Calculated properties

Task: estimate the hybrid DFT (HSE06) result for ScCu5 (F-43m).
Answer: formation energy -0.15 eV/atom